Computed values

Q: What does the study of doping limits (r2SCAN, against HSE06's band edges) give for BiAl(BO3)2 [R-3]?
A: The p-type Fermi level limit above Ev is 0.92 eV and the n-type pinning energy below the CBM is 1.94 eV.

Task: estimate the RPBE result for Gd2Ru2In (201) [P4/mbm] (slab: large).
Answer: RPBE adsorption energy of H -0.875 eV